α-cristobalite SiO2(101) with 2.4 OSiMe3 and 2.4 OH per nm², C atom (in C3H6O2; bonded to 2 O and C, and to C of the surface) of reacted EtCOOH (turned into C4H9O2 (with CH3 from the slab, on Si)), coverage 0.61 per nm² by r2SCAN on r2SCAN+rVV10 geometries (remark: one of several forms of this termination; other products may be lower) => Bader charge of C (ground state) 1.03 e, Bader charge of C (with the core hole, counting its charge) -0.05 e, adsorbate's gain of Bader electrons with the core hole (which overstates the charge transfer) 0.63